* Ru2Al3 (I4/mmm), dissolved La, rich limits set by the pure elements or spontaneous vacancies, ignoring other compounds: RPBE on r2SCAN geometries (remark: the same calculation in r2SCAN missed its lab check) Q (V_Ru mechanism, equilibrium, Ru-rich, from the most stable site) 6.71 eV, Ru-rich equilibrium activation enthalpy of diffusion via V_Al, with its most stable site as the zero of energy 2.70 eV, Al-rich equilibrium activation enthalpy of diffusion via V_Ru, with its most stable site as the zero of energy 2.79 eV, Q (V_Al mechanism, equilibrium, Al-rich, from the most stable site) 4.39 eV